When ordered Ba₃Mo₀.₅W₀.₅O₆ [R3̄] (-2% isotropic strain within the (101̄0) plane) is calculated with hybrid DFT (HSE06), the computed smallest direct gap is 4.038 eV and the mean in-plane stress, positive in tension is -2.535 GPa. When CaPdSn2 [Cmcm] (at 4 GPa) is calculated with DFT-PBEsol, the computed band gap is 0.00 eV. We ran MS2 on VRu [Imma] (remark: doubtful: it includes the strain energy of another functional's geometry) and found that its energy of formation is -0.26 eV per atom. We ran DFT (r2SCAN) on CdSnBi₂ [P4/mmm] and found that its lattice constant a is 4.086 Å, its lattice constant c is 6.871 Å, its density is 9.397 g/cm³ and its mean distance to the nearest neighbour is 3.314 Å. We ran DFT-PBEsol on CoCu₂ [P2₁/m] (remark: not the ground state) and found that its energy of formation is 0.22 eV per atom. When CdBe2HgS4 [I-42m] is calculated with mTASK, the computed smallest direct gap is 3.041 eV. When K₅HF₄ [R3̄m] is calculated with DFT (r2SCAN), the volume is 19.3 Å³ per atom. We ran r2SCAN+D3(BJ) on C₆H₈O₄ [P1] (+3.6% isotropic strain within the (010) plane) (remark: doubtful) and found that its mean electron mass is 3.14 electron masses. We ran DFT (LDA) on AuRhO₂ [R3̄m] and found that its mean electron mass is 0.55 electron masses. We ran DFT-PBEsol on TaCo₂Al₃ [P4/mmm] and found that its volume is 12.9 Å³ per atom. We ran hybrid DFT (HSE06) on LiTaTe2 [P63/mmc] and found that its mean electron mass is 0.39 electron masses. We ran DFT (r2SCAN) on NbMn2Ga [Fm-3m] and found that its volume is 15.0 Å³ per atom. We ran DFT-PBEsol on La6Sn3Se2 [I4/mmm] and found that its volume is 34.8 Å³ per atom. We ran hybrid DFT (HSE06) on CaRh₃Ge₂ [P6/mmm] and found that its bulk modulus is 153 GPa. When MgZr3O [Cmcm] is calculated with TM, the density of states within about 0.2 eV of the Fermi level is 0.611 states/eV per atom. We ran DFT (r2SCAN) on TiW₂Mn [P4/nmm] (-1.2% isotropic strain within the (001) plane) and found that its lattice constant a is 4.293 Å, its lattice constant c is 6.240 Å, its density is 13.59 g/cm³, its mean distance to the nearest neighbour is 2.617 Å, its shortest distance from W to its first shell of neighbours is 2.624 Å and its longest distance from W to its first shell of neighbours is 3.298 Å.